First-principles data

diamond cubic elemental silicon [No. 227], Rh at a substitutional site (RhSi), charge 0, spin 1/2, about C3v symmetry, nucleus: Rh with 4 Si at 2.30 to 2.34 Å, part of the defect, 2.34 Å from the atom with the most spin by PBEsol on HSE06 geometries (remark: sensitive to the k-mesh) => ∫(ρ↑ − ρ↓) dV over the atom's Voronoi cell 0.164 electrons